{"compound": "FeNiO2", "space_group": "C2/m", "method": "GGA-PBEsol", "highest spin magnetic moment among all atomic sites [μ_B]": 3.306}
{"compound": "Sr3Ru2O7", "space_group": "I4/mmm", "method": "GGA-PBEsol", "remark": "doubtful: two programs disagree under PBEsol", "highest spin magnetic moment among all atomic sites [μ_B]": 1.166}
{"compound": "Eu2OsFe3", "space_group": "P63/mmc", "method": "PBE+U", "highest spin magnetic moment among all atomic sites [μ_B]": 6.760}
{"compound": "LaYCr2O6", "space_group": "R3", "system": "+2% uniaxial strain along [0001]", "method": "GGA-PBEsol", "highest spin magnetic moment among all atomic sites [μ_B]": 2.421}
{"compound": "Mn5CoSb9", "space_group": "P4/n", "method": "GGA-PBE", "highest spin magnetic moment among all atomic sites [μ_B]": 3.330}
{"compound": "K2V2OF10", "space_group": "P2/c", "method": "r²SCAN", "highest spin magnetic moment among all atomic sites [μ_B]": 0.000}
{"compound": "MnBr2", "system": "freestanding sheet", "method": "DFT-LDA", "remark": "not the ground state", "highest spin magnetic moment among all atomic sites [μ_B]": 4.436}
{"compound": "SrPbV2O6", "space_group": "Amm2", "method": "r²SCAN", "highest spin magnetic moment among all atomic sites [μ_B]": 0.960}
{"compound": "BaFe2P2I2", "space_group": "Immm", "system": "+1% uniaxial strain along [100], other dimensions held", "method": "GGA-PBEsol", "highest spin magnetic moment among all atomic sites [μ_B]": 1.216, "strain energy [meV per atom]": 0.640, "uniaxial tensile stress (negative in compression) [GPa]": 0.774}
{"compound": "CoZnO2", "space_group": "P1", "method": "r2SCAN+rVV10", "highest spin magnetic moment among all atomic sites [μ_B]": 2.388}
{"compound": "MnTe", "space_group": "I-4m2", "method": "r²SCAN", "highest spin magnetic moment among all atomic sites [μ_B]": 4.276, "lab value": "MnTe (NiAs type, P63/mmc): ordered moment 5 μB (for Mn)"}
{"compound": "RbCoTa2O7", "space_group": "Pmma", "method": "PBE+U", "highest spin magnetic moment among all atomic sites [μ_B]": 1.870}